{"formula": "LaTeCl", "sg": "P63mc", "xc": "PET-MAD-S 1.6+D3(BJ) (machine-learned potential)", "remark": "without LO-TO splitting", "highest phonon wavenumber at q = 0 (without LO–TO splitting) [1/cm]": 182}
{"formula": "Cd2STe", "sg": "P3m1", "xc": "r2SCAN", "remark": "without LO-TO splitting", "highest phonon wavenumber at q = 0 (without LO–TO splitting) [1/cm]": 255}
{"formula": "Hf4ZrN5", "sg": "R-3m", "xc": "PET-MAD-S 1.6 (machine-learned potential)", "remark": "without LO-TO splitting", "highest phonon wavenumber at q = 0 (without LO–TO splitting) [1/cm]": 523}
{"formula": "In2GaAs3", "sg": "I-4m2", "case": "-0.8% biaxial strain in the (001) plane", "xc": "PET-OMat-S (machine-learned potential)", "remark": "without LO-TO splitting", "highest phonon wavenumber at q = 0 (without LO–TO splitting) [1/cm]": 232}